1. (In, Ta) co-doped anatase TiO2 (4 In_Ti + 4 Ta_Ti in 8 f.u.), stress-free P2/c cell, most stable atomic arrangement found: r2SCAN+rVV10 (remark: not checked against measurements) computed band gap 4.24 eV
2. α-Al2O3, Ta interstitial: r2SCAN with HSE06 band edges (remark: a lower state may be missing; the guest may have taken a host atom's site; an unsure finite-size correction; such peaks were too low in GaN) emission peak if radiative (hole capture at charge +3) 2.35 eV
3. gas-phase dissociative electron attachment e⁻ + GeMeEt → GeMe + C2H5⁻: CCSD(T)//ωB97X-D3(BJ) (remark: not checked against measurements) thermochemical threshold energy at 0 K 2.82 eV
4. amorphous indium gallium zinc oxide with an atomic ratio of In:Ga:Zn = 4:2:3, Zn atom (neighbours O at 1.85, 1.90 and 1.95 Å; nearest metal Zn at 3.03 Å; 2.69 Å from the defect) at an O vacancy (charge +2; the missing O was bonded to 2 In, 1 Ga and 1 Zn; nearest metals Ga at 2.1 Å, In at 2.4 Å, In at 2.5 Å, Zn at 2.7 Å and In at 3.0 Å): DFT-r2SCAN (remark: such values missed their lab check; a learned potential made the glass) quadrupole coupling C_Q of ⁶⁷Zn 54.3 MHz, field-gradient asymmetry η 0.36
5. cubic O3Y2 in Ia-3, No. 206, Zr atom occupying an Y lattice site, charge +1, on the Y site with 6 O at 2.25 to 2.33 Å, atom: O with 1 Zr at 2.11 Å and 3 Y at 2.32 to 2.39 Å, 2.1 Å from the defect: DFT-r2SCAN Bader charge of O (ground state) -1.43 e, change in the Bader charge of O (from the perfect crystal) 0.04 e
6. 4H-CSi, Ga interstitial, in the lowest-energy configuration along its migration path: DFT-r2SCAN (remark: a rival form or path lies close; not checked against measurements) relaxation volume (charge +1, Fermi level at the valence band top) 15.1 Å³, relaxation volume (charge +1, Fermi level at the conduction band bottom) 15.5 Å³
7. bare W(110), C atom (in C6H5CoO; bonded to H, 2 C and Co; one of 5 alike) of reacted CoCp(CO)2 (split into C6H5CoO (on W) and CO (on W)), coverage 0.88 per nm²: r2SCAN ΔSCF on r2SCAN+rVV10 geometries (remark: its lab check passed, but had no case like this; other products may be lower) core-level C 1s binding energy (from the Fermi level, calibrated to one measured line) 284.56 eV
8. amorphous Ta2O5 with 4.7 OH per nm², reaction O-H* + HfCl4 → O-HfCl3* + HCl at a full inhibitor layer of butylphosphonic acid (bound by BuPO3H2 + OH* → PC4H10O3* + H2O; 4.7 per nm²), less one molecule per cell,, 1.27 nm² cell: r2SCAN+rVV10 (remark: an unconfirmed saddle; one patch of a glass that a learned potential made; the reference layer relaxed to a lower form; the slab has a lower form) Bader charge of the reacting O atom at the transition state -1.32 e, Bader charge of the reacting H atom at the transition state 0.43 e, Bader charge of the reacting Hf atom at the transition state 2.54 e, Bader charge of the reacting Cl atom at the transition state -0.44 e
9. acid dissociation equilibrium C7H6O3 ⇌ H⁺ + C7H5O3⁻ in aqueous solution, ligand, in any protonation state: salicylate: ωB97M-V/SMD//B3LYP-D4 with 12 explicit outer waters plus a DLPNO-CCSD(T) correction found without them (remark: the method's mean absolute error on like measurements is 1.0 log units) pKa at 25 °C 2.8
10. single gas-phase pair of neutral Ru and Ag atoms, lowest-energy spin-unrestricted solution found: scalar-relativistic LDA (remark: unlike r2SCAN's) net number of unpaired spins (0.7 Å apart) 1, net number of unpaired spins (1.5 Å apart) 1, net number of unpaired spins (1.6 Å apart) 1
11. the reaction MoCl* → Mo* + Cl* on Si-terminated tetragonal MoSi2(112) precovered with 12.1 O per nm², 1.24 nm² cell: rev-vdW-DF2 (remark: this method missed its lab check on clean surfaces' barriers; the surface itself rearranges; the layer rearranges into a higher form than its reference, and a lower one may exist; an adsorbed atom has sunk below the surface; the layer has a lower arrangement that the search missed; the saddle has no imaginary mode on a rigid slab; may include a further rebuilding of the surface) activation barrier from the adsorbed reactant 0.11 eV
12. gas-phase reaction Ti(N(CH3)2)2Cl2 → Ti(CH3NCH2)(N(CH3)2)Cl2 + H: a collision-limit estimate on ωB97M(2)//PBE0-D3(BJ) with Lindemann falloff (remark: not checked against measurements) log10 of an upper bound on the rate constant in s⁻¹ (300 °C, in 100 Pa of N2) -14.6
13. Al3Sc in Pm-3m, No. 221, Au atom occupying a Sc lattice site: optB86b-vdW on r2SCAN geometries (remark: not checked against measurements) solution energy (against bulk Au and bulk Sc) 2.41 eV
14. T-phase (P42/nmc) ZrO2 (112) film with 8 layers of metal ions and vacuum on both sides, indexed in a 3.6 × 3.6 × 5.2 Å basis, double-sided H2O adsorption, 1 per side per 37 Å² cell: r2SCAN+rVV10 (remark: the same calculation in HSE06 missed its lab check; it may have no barrier to the lower form; sensitive to the arrangement of H; only metastable; the k-mesh can miss a band edge) ionisation energy (from the bulk band edge, mean of both faces) 7.67 eV
15. AsGa in F-43m, No. 216, compression ∥ [110], all other σij = 0: HSE06 on r2SCAN geometries (remark: past the first instability in r2SCAN; on a coarse k-mesh that may miss the band edges) band gap (at r2SCAN's highest stress) 0.00 eV
16. a-SiO2 slab with 4.1 surface OH per nm², ZrCl4 adsorbed, A = 1.45 nm² per cell: ωB97M-V//r2SCAN+rVV10 (remark: not checked against measurements; one patch of a glass that a learned potential made; the slab has a lower form) molecular adsorption energy (negative if bound) -1.42 eV
17. amorphous In-Ga-Zn oxide (In:Ga:Zn = 4:1:1), Ga atom (bonded to 5 O; 3.59 Å from the defect) at an O vacancy holding one H (charge -1; as H on metal; the missing O was bonded to 2 In, 1 Ga and 1 Zn; nearest metals Zn at 1.8 Å, In at 1.8 Å, Zn at 2.5 Å, In at 2.7 Å and In at 3.5 Å): DFT-r2SCAN (remark: such values missed their lab check; a learned potential made the glass; it may ionize in a larger cell; metals trap two of the electrons, and in HSE06 such forms are almost never as stable as charge +1) quadrupole coupling C_Q of ⁷¹Ga 15.6 MHz, field-gradient asymmetry η 0.48
18. the gas-phase reaction SiCl(CH3)3 + Si(CH3)(OSiH3)3 → Si(CH3)4 + SiCl(OSiH3)3, second reactant: a molecular model of a methyl; surface modeled: a low-k organosilicate: PW6B95-D3(BJ)//ωB97X-D3(BJ) (remark: not checked against measurements; another of the model's groups binds in the highest saddle, which may lie too low) transition-state enthalpy at 298 K (relative to the separated reactants, singlet path, step 2 of 2) 217.3 kJ/mol
19. single W atom on Se-deficient freestanding monolayer InSe, one Se atom removed from the top surface, adsorption from the upper side, relaxed: r2SCAN+rVV10 Bader charge of W 0.37 e, Hirshfeld moment of W 3.19 μB, net spin moment 4 μB, shortest W-Se distance 2.67 Å, shortest W-In distance 2.71 Å
20. the reactant complex of the gas-phase reaction Si(CH3)3(OCH3) + Si(OH)3(Si(OH)3) → Si(CH3)3(Si(OH)3) + Si(OH)3(OCH3), singlet; second reactant: a molecular model of an oxygen vacancy, which is an Si-Si bond; surface modeled: silica: ωB97X-D3(BJ) Si-O distance (bond that the reaction forms) 3.79 Å, Si-O Mayer bond order (bond that the reaction forms) 0.00
21. Si dangling bond (backed by two Ge and one Si) with added SH near the interface of HfO2/SiO2 on Si0.75Ge0.25(001) strained to Si, d = 0.6 Å from interface 4 into Si0.75Ge0.25, lower Si0.75Ge0.25(001)/SiO2 interface: DFT-r2SCAN (remark: one site in one model; shallow levels aren't counted; a lower structure may be missing) stable charge across the gap of Si0.75Ge0.25 0.00 e
22. short-circuited Ru(0001)/Hf0.5Zr0.5O2(111)/Ru(0001) capacitor with a polar Pca2_1 film, 6 cation planes thick, ordered alloy, hcp Ru strained to fit the film, abrupt single-domain model, polarization counted from cubic fluorite, polarized from bottom to top, with one added H atom just above cation plane 4 from the bottom (by its place in the cubic fluorite), one per 45 Å², neutral cell, planes counted from the interface that the polarization points away from: r2SCAN+rVV10 (remark: not checked against measurements) mean cation Bader charge in cation plane 1 2.56 e, mean cation Bader charge in cation plane 2 2.67 e, mean cation Bader charge in cation plane 3 2.67 e, mean cation Bader charge in cation plane 4 2.67 e, mean cation Bader charge in cation plane 5 2.66 e, mean cation Bader charge in cation plane 6 2.47 e
23. polar o-HfO2 with 12.5% of the cations replaced by Tm and 3.12% of the O sites left vacant as compensation, cell and ions relaxed to zero stress, single Hf28Tm4O62 SQS cell: DFT (LDA) mean static permittivity (at fixed strain) 22.6, static permittivity along the long axis a (at fixed strain) 19.6, static permittivity along b (at fixed strain) 22.9, static permittivity along the polar axis c (at fixed strain) 25.5
24. clean RuAl(110), surface Ru atom (bonded to 6 Al and 4 Ru, and to 2 C of the adsorbate; 0.2 Å above the adsorbate-free surface's top heavy atom) beside intact adsorbed tricarbonyl(2,3-dimethylbutadiene)ruthenium, surface coverage 1.00 nm⁻²: r2SCAN on r2SCAN+rVV10 geometries (remark: at best metastable, as a reacted form is lower) Bader charge of Ru (ground state) -1.00 e, Bader charge of Ru (with the core hole, counting its charge) -1.00 e
25. Rh growth on Rh(211) by thermal ALD, half-cycle A: Rh(acac)(CO)2, half-cycle B: N2H4, doses: 10 Pa for 2 s then 100 Pa for 10 s, with 5 s purges, acac: acetylacetonate: a mean-field microkinetic model on RPBE//rev-vdW-DF2 (worse than guessing on published processes) (remark: this model missed its lab check; every site acts as a step edge in the model; the precursor already loosens a ligand as it lands; the model has no sink for the precursor's carbon, so any that stays limits growth; no growth of Rh, with solid C favoured; that may be false, as this functional puts deposition too far uphill; not yet steady) net Rh growth per cycle (200 °C) 0.053 atoms/nm²
26. 180° domain wall on (010) in polar orthorhombic (Pca21) HfO2, tetragonal pattern unchanged across the wall, polar layers lined up, nonpolar axes a and b strained by 0% and -3%, respectively: r2SCAN+rVV10 mean bond length of Hf (inside a domain) 2.131 Å, mean bond length of Hf (at the wall) 2.149 Å, mean bond length of Hf (at the moving wall's transition state) 2.215 Å
27. Ir(111), with a quarter layer of O in fcc hollows (2×2), intact adsorbed HCOOH, coverage 0.98 per nm²: r2SCAN on r2SCAN+rVV10 geometries work function with the adsorbate 5.05 eV
28. CaRh2Si2 in I4/mmm, r2SCAN structure: HSE06 + Boltzmann transport with a constant mean free path (remark: the same calculation in r2SCAN missed its lab check; the mean Hall coefficient's sign depends on the scattering that is assumed) ordinary weak-field Hall coefficient at 295 K (negative if electron-like) (field along a) 1.95 ×10⁻¹⁰ m³/C, ordinary weak-field Hall coefficient at 295 K (negative if electron-like) (field along c) -2.38 ×10⁻¹⁰ m³/C, ordinary weak-field Hall coefficient at 295 K (negative if electron-like) (averaged over directions) 0.510 ×10⁻¹⁰ m³/C
29. tellurium-alloyed rutile TiO2 containing 4 Te in place of Ti per 8 formula units, one special quasirandom structure, stress-free, space group P1: DFT-PBEsol (remark: not checked against measurements; functionals give different forms of the rutile cell) lowest zone-center optical phonon (24-atom cell, no LO-TO splitting) 63 cm-1, highest zone-center optical phonon (24-atom cell, no LO-TO splitting) 793 cm-1
30. amorphous indium gallium zinc oxide with an atomic ratio of In:Ga:Zn = 1:2:1, O atom (neighbours Ga at 1.83 Å (which has 4 O), Ga at 1.85 Å (4 O), In at 2.32 Å (6 O)), defect-free quenched configuration #4: LAK ΔSCF on r2SCAN geometries (remark: not checked against measurements; a learned potential made the glass) core-level O 1s binding-energy shift (relative to its element's mean in the defect-free film) 0.25 eV
31. clean Si(001)-2×1, reaction GeH3CH3(g) → GeH2CH3* + H* (dissociative adsorption) at the two atoms of one dimer (bare Si and bare Si), 2.36 nm² cell: transition-state theory on RPBE//r2SCAN+rVV10 (remark: r2SCAN+rVV10 missed its lab check on barriers) log10 of the rate of crossing the barrier in s⁻¹ (from the gas at 1 Torr, per free site, 400 °C) -0.4, log10 of the rate of crossing the barrier in s⁻¹ (from the gas at 1 Torr, per free site, 600 °C) 0.1, log10 of the rate of crossing the barrier in s⁻¹ (from the gas at 1 Torr, per free site, 800 °C) 0.5, log10 of the rate of crossing the barrier in s⁻¹ (from the gas at 1 Torr, per free site, 1000 °C) 0.8
32. gas-phase reaction Pb(NEtMe)4 → Pb(NEtMe)3 + NEtMe: a collision-limit estimate on PBE0-D3(BJ) (remark: not checked against measurements; at the collision or kT/h limit) log10 of an upper bound on the high-pressure rate constant in s⁻¹ (300 °C) 13.1, log10 of an upper bound on the high-pressure rate constant in s⁻¹ (400 °C) 13.1